RPBE gives Cl impurity at the (10-11) symmetric tilt boundary with [1-210] tilt axis in hexagonal close-packed Ru (one solute atom per 0.66 nm²) (remark: the same calculation in r2SCAN missed its lab check) a lowest segregation energy, referenced to a substitutional site in bulk Ru (negative values favour segregation) of -0.61 eV.